Calculated properties

With harmonic transition-state theory on r2SCAN+rVV10//rev-vdW-DF2, we obtain for the reaction CH<sub>3</sub>CH<sub>2</sub>I* → CH<sub>3</sub>CHI* + H* on Ru(0001) precovered with 1.3 COD per nm² (1.59 nm² cell, cod: 1,5-cyclooctadiene) (remark: the same calculation in rev-vdW-DF2 missed its lab check on clean surfaces' barriers; a lower path, on which other bonds change too, may exist; may be too fast, as any rise to the separated fragments isn't counted; a reactant or product has no intact minimum; further bonds break past the saddle) a log10(k<sub>f</sub>/s⁻¹) at 200 °C of 4.5, a log10(k<sub>f</sub>/s⁻¹) at 300 °C of 5.9 and a log10(k<sub>f</sub>/s⁻¹) at 400 °C of 6.9.